First-principles data

Q: What does r2SCAN+rVV10 give for a freestanding nanosheet of polar Pmn2_1-phase HfO₂ with (101) faces and 5 cation layers (indexed on a 3.4 × 5.1 × 3.8 Å cell, bare, faces named by its polarization as cut) (remark: not checked against measurements; the film left that phase as it relaxed, and what it became depends on the search; the k-mesh can miss a band edge)?
A: The ionisation energy of the positively polarised face is 7.47 eV, the ionization energy of the negative polar surface is 7.51 eV, the depth of the conduction band minimum below the vacuum level of the positive polar face is 3.26 eV, the electron affinity (EA) on the face with negative polarisation charge is 3.30 eV and the calculated E_gap (counting any surface states) is 4.21 eV.

Task: estimate the HSE result for N_O in anatase TiO₂ (in its lowest form at each charge) (remark: not checked against measurements).
Answer: lowest eigenvalue of the elastic dipole tensor in charge state -1, with the Fermi level at the VBM (positive for lattice expansion) 0.7 eV, middle principal elastic dipole moment at charge -1, Fermi level at VBM (sign convention: positive expands the crystal) 2.9 eV and highest principal component of the elastic dipole tensor, P_max (charge state -1, Fermi level at the valence band maximum, positive for expansion of the host) 6.4 eV